{"compound": "Y2Cu3Zn4Al", "space_group": "P-4m2", "system": "neutral Cu-on-Zn antisite (site 1 of 3), 40-atom cell", "method": "SOGGA", "density of states within about 0.4 eV of the Fermi energy [states/eV per atom]": 0.550}